PW6B95-D3(BJ)//ωB97X-D3(BJ) gives the gas-phase reaction Ru(chd)(CO)2 + SiH3NHSiH3 → RuH(N(SiH3)2)(chd)(CO)2 (second reactant: a molecular model of an imide bridge; surface modeled: silicon nitride; chd: 1,3-cyclohexadiene) (remark: not checked against measurements; part of the path wasn't followed, so the barrier may be higher) an activation enthalpy at 298 K (from separated reactants, singlet path) of 63.1 kJ/mol.
PW6B95-D3(BJ)//ωB97X-D3(BJ) gives the gas-phase oxidative addition of H2O to Ir(acac) giving IrH(acac)(OH) (acac: acetylacetonate) (remark: the same calculation in ωB97M-V missed its lab check on activation energies) an activation enthalpy at 298 K (from separated reactants, singlet path) of -56.9 kJ/mol.
ωB97M(2)//PBE0-D3(BJ) gives the gas-phase reaction GeMe4 + H2O → GeMe3(OH) + CH4 (remark: not checked against measurements; the barrier from the reactants' complex may be much higher) an activation enthalpy at 298 K (one step, from separated reactants) of 211.3 kJ/mol.
PBE0-D3(BJ) gives the gas-phase reaction Rh(iPr-amd)(CO)2 + H2 → RhH(CO)2 + HiPr-amd (iPr-amd: N,N'-diisopropylacetamidinato) (remark: not checked against measurements; the saddle lies below the separated products; oxidative addition wasn't searched) an activation enthalpy at 298 K (one step, from separated reactants) of 75.4 kJ/mol and an activation entropy at 298 K and 1 bar (one step, from separated reactants) of -130 J/(mol K).
PW6B95-D3(BJ)//ωB97X-D3(BJ) predicts that the formation of AlCl2 and SiCl4 from AlCl3 and SiCl3 via gas-phase abstraction (remark: the same calculation in ωB97M-V missed its lab check on activation energies) has an activation enthalpy at 298 K (from separated reactants, doublet path) of 29.6 kJ/mol.
PBE0-D3(BJ)//ωB97X-D3(BJ) gives the gas-phase silylation reaction SiHCl3 + Si2H6 → SiH3SiCl3 + SiH4 (remark: not checked against measurements) an activation enthalpy at 298 K (from separated reactants, singlet path) of 232.7 kJ/mol.
RPBE//PBE0-D3(BJ) gives the gas-phase reaction SiCl3N(C(CH3)(NCH3))(CH3) → CH3NC(CH3)NCH2 + SiHCl3 (remark: the same calculation in ωB97M-V missed its lab check on main-group barriers) an activation enthalpy at 298 K (one step) of 227.6 kJ/mol.
CCSD(T)//PBE0-D3(BJ) gives the gas-phase reaction AlMe3 + H2O → AlMe2(OH) + CH4 (remark: not checked against measurements; the reactants first form a complex; the barrier from the reactants' complex may be much higher) an activation enthalpy at 298 K (one step, from separated reactants) of -8.8 kJ/mol.
r2SCAN-D4//PBE0-D3(BJ) predicts that the gas-phase reaction SiH2Br2 + NH3 → SiH2Br(NH2) + HBr (remark: not checked against measurements; the saddle lies below the separated products; the barrier from the reactants' complex may be much higher) has an activation enthalpy at 298 K (one step, from separated reactants) of 9.8 kJ/mol.
ωB97M-V//PBE0-D3(BJ) predicts that the gas-phase reaction GaH2(SiMe3) → GaH + SiHMe3 (remark: not checked against measurements) has an activation enthalpy at 298 K (one step) of 135.6 kJ/mol, a Gibbs energy of activation at 298 K and 1 bar (one step) of 141 kJ/mol, a Gibbs energy of activation at 500 K and 1 bar (one step) of 145 kJ/mol and a Gibbs energy of activation at 700 K and 1 bar (one step) of 149 kJ/mol.
CCSD(T)//ωB97X-D3(BJ) predicts that TaF5 + HCOOH → Ta(HCOO)F4 + HF (gas-phase protonolysis) (remark: the same calculation in ωB97M-V missed its lab check on activation energies; the saddle lies below the separated products; its basis overbinds saddles with such heavy atoms, so the barrier is probably too low) has an activation enthalpy at 298 K (from separated reactants, singlet path) of -18.9 kJ/mol.
ωB97M-V//ωB97X-D3(BJ) predicts that the gas-phase silylation Co(tmeda)Cl2 + Si2H6 → Co(tmeda)(SiH3)Cl + SiH3Cl (tmeda: tetramethylethylenediamine) (remark: not checked against measurements) has an activation enthalpy at 298 K (from separated reactants, quartet path) of 125.0 kJ/mol.
RPBE//PBE0-D3(BJ) gives the gas-phase reaction Sc(N(CH3)2)3 → ScH(N(CH3)2)2 + CH3NCH2 (remark: the same calculation in ωB97M-V missed its lab check on main-group barriers; the saddle lies below the separated products) an activation enthalpy at 298 K (one step) of 105.8 kJ/mol.
PW6B95-D3(BJ)//ωB97X-D3(BJ) gives the gas-phase reaction MoH2Cp2 + SiH3OSiOSiH3 → MoH(SiH(OSiH3)2)Cp2 (second reactant: a molecular model of a twofold Si, which is a silylene; surface modeled: silica) (remark: not checked against measurements) an activation enthalpy at 298 K (from separated reactants, singlet path) of -7.2 kJ/mol.
ωB97M(2)//PBE0-D3(BJ) predicts that the gas-phase reaction In(OMe)3 + H2O → In(OH)(OMe)2 + MeOH (remark: not checked against measurements; the saddle lies below the separated products; the reactants first form a complex; the barrier from the reactants' complex may be much higher) has an activation enthalpy at 298 K (one step, from separated reactants) of -53.5 kJ/mol.
ωB97M-V//PBE0-D3(BJ) predicts that the gas-phase reaction SiCl3OCH3 → SiHCl3 + HCHO (remark: this method missed its lab check on main-group barriers) has an activation enthalpy at 298 K (one step) of 338.6 kJ/mol.
CCSD(T)//PBE0-D3(BJ) gives the gas-phase reaction Ir(allyl)(C2H4)2 + NH3 → Ir(NH2)(C2H4)2 + propene (remark: not checked against measurements; the barrier from the reactants' complex may be much higher) an activation enthalpy at 298 K (one step, from separated reactants) of 116.1 kJ/mol.
ωB97M-V//ωB97X-D3(BJ) gives WCl6 + HCOOH → W(HCOO)Cl5 + HCl (gas-phase protonolysis) (remark: this method missed its lab check on activation energies; part of the path wasn't followed, so the barrier may be higher) an activation enthalpy at 298 K (from separated reactants, singlet path) of 79.9 kJ/mol.
PBE0-D3(BJ) gives the gas-phase reaction SiI3OC(CH3)(CHC(CH3)(O)) → CH3C(O)CHCCH2 + SiI3OH (remark: the same calculation in ωB97M-V missed its lab check on main-group barriers) an activation enthalpy at 298 K (one step) of 308.5 kJ/mol and an activation entropy at 298 K and 1 bar (one step) of 28 J/(mol K).
ωB97M-V//PBE0-D3(BJ) predicts that the gas-phase reaction ZnMe(NEt2) → ZnHMe + EtN=CHMe (remark: not checked against measurements) has an activation enthalpy at 298 K (one step) of 170.0 kJ/mol, a Gibbs energy of activation at 298 K and 1 bar (one step) of 170 kJ/mol, a Gibbs energy of activation at 500 K and 1 bar (one step) of 169 kJ/mol and a Gibbs energy of activation at 700 K and 1 bar (one step) of 168 kJ/mol.
ωB97M-V//ωB97X-D3(BJ) gives the gas-phase reaction MoOCl4 + cyclo[OSiH2OSiH2OSiH2] → MoO(OSiH2OSiH2OSiH2Cl)Cl3 (second reactant: a molecular model of a siloxane ring of three Si; surface modeled: silica) (remark: not checked against measurements) an activation enthalpy at 298 K (from separated reactants, singlet path) of 61.2 kJ/mol.
ωB97M-V//ωB97X-D3(BJ) predicts that the gas-phase ligand exchange Cu(iPr-amd) + SiH2Cl2 → CuCl + SiH2ClN(C(CH3)(NCH(CH3)2))(CH(CH3)2) (iPr-amd: N,N'-diisopropylacetamidinate) (remark: not checked against measurements; a lower saddle may exist) has an activation enthalpy at 298 K (from separated reactants, singlet path) of -42.8 kJ/mol.
ωB97M(2)//PBE0-D3(BJ) predicts that the gas-phase reaction Ti(NMe2)3(NEt2) → TiH(NMe2)3 + EtN=CHMe (remark: not checked against measurements) has an activation enthalpy at 298 K (one step) of 176.7 kJ/mol.
PBE0-D3(BJ)//ωB97X-D3(BJ) gives the gas-phase reaction Si(CH3)3(OCH3) + Si(NH2)4 → Si(CH3)3(NH2) + Si(NH2)3(OCH3) (second reactant: a molecular model of an amino group; surface modeled: silicon nitride) (remark: not checked against measurements; part of the path wasn't followed, so the barrier may be higher) an activation enthalpy at 298 K (from separated reactants, singlet path) of 77.7 kJ/mol.
PBE0-D3(BJ) gives the gas-phase reaction AlH2(OEt) → AlH + EtOH (remark: not checked against measurements) an activation enthalpy at 298 K (one step) of 280.7 kJ/mol and an activation entropy at 298 K and 1 bar (one step) of 3 J/(mol K).
PW6B95-D3(BJ)//ωB97X-D3(BJ) predicts that the gas-phase protolysis BCl3 + NH3 → BCl2NH2 + HCl (remark: the same calculation in ωB97M-V missed its lab check on activation energies) has an activation enthalpy at 298 K (from separated reactants, singlet path) of 19.2 kJ/mol.
ωB97M-V//PBE0-D3(BJ) in PySCF predicts that the gas-phase reaction Al(CH3CH(CH2)CH3)2Cl → Al(CH3CH(CH2)CH3)(CH3)Cl + CH3CHCH2 (remark: this method missed its lab check on main-group barriers) has an activation enthalpy at 298 K (one step) of 149.0 kJ/mol.
r2SCAN-D4//PBE0-D3(BJ) predicts that the gas-phase reaction Mo(OiPr)5 → MoH(OiPr)4 + Me2CO (remark: not checked against measurements; the saddle lies below the separated products) has an activation enthalpy at 298 K (one step) of 145.4 kJ/mol.
r2SCAN+rVV10//PBE0-D3(BJ) gives the gas-phase reaction Nb(N(CH3)2)5 → NbH(N(CH3)2)4 + CH3NCH2 (remark: the same calculation in ωB97M-V missed its lab check on main-group barriers; the saddle lies below the separated products) an activation enthalpy at 298 K (one step) of 153.2 kJ/mol.
r2SCAN-D4//ωB97X-D3(BJ) predicts that the gas-phase silylation reaction TaI5 + SiH2Cl2 → Ta(SiHCl2)I4 + HI (remark: not checked against measurements) has an activation enthalpy at 298 K (from separated reactants, singlet path) of 103.9 kJ/mol.
PBE0-D3(BJ) gives the gas-phase reaction TaO(NMe2)3 → Ta(O)H(NMe2)2 + MeN=CH2 (remark: not checked against measurements) an activation enthalpy at 298 K (one step) of 201.5 kJ/mol and an activation entropy at 298 K and 1 bar (one step) of -1 J/(mol K).
optB88-vdW//PBE0-D3(BJ) gives the gas-phase reaction Al(CH3CH(CH3)O)(CH3)2 → Al(CH3)3 + CH3CHO (remark: the same calculation in ωB97M-V missed its lab check on main-group barriers; the saddle lies below the separated products) an activation enthalpy at 298 K (one step) of 141.7 kJ/mol.